* an O vacancy near the interface of amorphous SiO2 on amorphous InGaZnO4 (model 2), 0.5 Å into the amorphous InGaZnO4 from interface 1: TASK (remark: one site in one model; a metastable level in HSE06; the glass itself may hold the carrier; includes a wider rearrangement of the stack; a lower structure may be missing; the same calculation in HSE06 missed its lab check) transition level above valence band of amorphous InGaZnO4 (+2/+1) 2.25 eV
* N_O defect near the interface between amorphous Al<sub>2</sub>O<sub>3</sub> and the amorphous InGaZnO<sub>4</sub> beneath it, at a depth of 0.2 Å in amorphous InGaZnO<sub>4</sub> from interface 1: r²SCAN (remark: one site in one model; a metastable level in HSE06; the glass itself may hold the carrier; the same calculation in HSE06 missed its lab check) transition level above valence band of amorphous InGaZnO4 (+1/0) 0.92 eV, transition level above valence band of amorphous InGaZnO4 (0/-1) 1.37 eV
* V_O defect in the interface region of a-HfO<sub>2</sub> on a-InGaZnO<sub>4</sub>, 2.8 Å from interface 2 in a-InGaZnO<sub>4</sub>, coordinated by 1 Ga, 2 In and 1 Zn: HISS (remark: one site in one model; one charge is only metastable; the glass itself may hold the carrier; the defect moves or rebonds away from this site; not converged with the cell's size; a lower structure may be missing; the same calculation in HSE06 missed its lab check) transition level above valence band of amorphous InGaZnO4 (+2/0) 3.78 eV